Calculated properties

* cubic spinel ZnGa<sub>2</sub>O<sub>4</sub>: G0W0 with spin-orbit coupling computed VBM–CBM gap 4.98 eV
* Ni<sub>4</sub>SiB [Pnma]: r²SCAN shear elastic modulus 79 GPa, Young modulus 214 GPa
* Zn<sub>2</sub>Ge<sub>2</sub>AsP<sub>3</sub> [C2], temperature: 300, grain: 50, mass of: Zn, mass: 24.3: Boltzmann equation in r2SCAN+rVV10, with Zn's mass set to 24.3 average lattice thermal conductivity at 300 K (BTE, r2SCAN) with the atomic mass of one element changed 31.49 W/(m K), lattice thermal conductivity along the most conductive direction at 300 K (BTE, r2SCAN, atomic mass of one element changed) 32.70 W/(m K), smallest principal component of the lattice thermal conductivity tensor at 300 K from the Boltzmann transport equation with r²SCAN and a modified mass for one element 29.94 W/(m K), κ<sub>L</sub>,max/κ<sub>L</sub>,min at 300 K (r²SCAN, BTE, mass of one element modified) 1.09, isotopically pure average lattice thermal conductivity at 300 K (r2SCAN, BTE, one element's mass changed) 33.06 W/(m K), average frequency-normalised phonon broadening at 300 K from Boltzmann transport in r2SCAN with a modified mass for one element 0.68 %
* Sr<sub>2</sub>H<sub>2</sub>Te [P-3m1]: optB86b-vdW magnetization M 0.00 μ_B/atom